crystal & system & method & computed energy gap of the unreacted thin slab including surface states [eV] & position of the slab's highest filled level on the vacuum scale prior to the reaction step [eV] & vacuum-referenced LUMO level of the slab prior to the reaction [eV] \\
\hline
β-Si3N4(0001) with NH2 at 6.0 × 10¹⁴ cm⁻² and NH at 6.0 × 10¹⁴ cm⁻² & reaction Ta-N-H* + Si2Cl6 → Ta-N-Si(SiCl3)Cl2* + HCl (next cycle's ligand exchange; following N-H* + TaCl5 → N-TaCl4* + HCl and then N-TaCl4* + NH3 → N-TaCl3(NH2)* + HCl and then N-TaCl3(NH2)* + NH3 → N-TaCl2(NH2)2* + HCl and then N-TaCl2(NH2)2* + NH3 → N-TaCl(NH2)3* + HCl and then N-TaCl(NH2)3* + NH3 → N-Ta(NH2)4* + HCl; the grafted Ta is bonded to one NH of the surface; SiCl3 = trichlorosilyl), 1.50 nm² cell & HSE06-D3(BJ)//r2SCAN+rVV10 & 4.10 & -4.96 & -0.86 \\